Calculated properties

[RPBE] LaCoSi [P4/nmm], (001) surface: adsorption energy of N by RPBE = -0.81 eV
[VASP (PBEsol)] germanium–silicon with 50% silicon content, grown at 475 °C and doped with gallium to 10^17.1 atoms/cm³: log10 of the holes per cm³ = 18.16, supersaturation = -0.648 eV
[r2SCAN+rVV10] F4H2Mg [R-3, No. 148]: magnetic moment = 0.00 μB/atom
[r2SCAN meta-GGA] Ra3CoScO6 [Cmcm]: formation energy = -2.60 eV/atom
[r2SCAN+rVV10] Cl6Li2Ti [P-31m, No. 162]: volume = 21.0 Å³/atom
[BEEF-vdW] HNTh [R-3m, No. 166], compare: structure: formation energy in BEEF-vdW = -1.233 eV per atom, spread of the formation energy over BEEF-vdW's ensemble = 0.203 eV per atom, spread of the energy above the lower structure in its try's report = 16 meV per atom, share of the ensemble in which it lies below the lower structure in its try's report = 13 %
[r2SCAN meta-GGA] rock-salt MgS: shear modulus = 57 GPa, Young's modulus = 139 GPa
[r2SCAN+rVV10] Cl3MgTl [Cmcm, No. 63], nonmagnetic calculation: density = 4.64 g/cm³, cohesive energy = 3.46 eV/atom
[G0W0@r2SCAN] CdMgSe4Si [I-4, No. 82]: calculated excess of the least direct gap over the band gap by G0W0, before the exciton = 0.09 eV
[r2SCAN meta-GGA] Cs2H4Mg [I4/mmm, No. 139]: binding energy of a hydrogen-like donor = 99.45 meV, orbital radius of a hydrogen-like donor = 8.1 Å, static permittivity that screens a point charge = 9.0
[r2SCAN+D4] ZnTe [F-43m]: density = 5.68 g/cm³, energy above competing phases = -381 meV/atom [measured: density 5.636 g/cm³ (cubic, single crystal, 298 K)]
[r2SCAN meta-GGA] LiPtSbSr [F-43m, No. 216]: magnetic moment = 0.00 μB/atom
[r2SCAN+U] Mn8O21Sr8 [P2/m, No. 10], neutral Vac(O): change of the net moment by a vacancy = 0.00 μB
[GGA-PBE] Ga2Th(105) surface [I4_1/amd, No. 141]: work function = 3.95 eV
[VASP (vdW-DF2)] CF2BrI: lattice energy = 57.3 kJ/mol, molar volume = 75.7 cm³/mol
[GGA-PBE] NC–Si–NH–Si(NH)–F surface dimer under −1% strain: strain and crowding energy = 1.08 eV per dimer, ionisation energy = 6.51 eV